With RPBE, we obtain for diffusion of the interstitial F along the Σ5 (210)[001] symmetric tilt grain boundary in fluorite NiSi2 (remark: not checked against measurements; some host atoms leave their sites in the lowest form) a segregation energy of the defect from the NiSi₂ lattice interior (negative = trapped at the boundary) of -1.95 eV.